First-principles data

(2×1)-reconstructed Si(100) with one Br on every dimer atom after Br→F exchange of 5.1 per nm² (1.18 nm² surface cell) was studied in r2SCAN+rVV10 (remark: from a provisional projection), where its ICOHP(F-Si), mean for added F bonded to 1 Si equals -8.15 eV and its ICOBI bond index of the F–Si bonds, averaged over added F with Si coordination number 1 equals 0.67.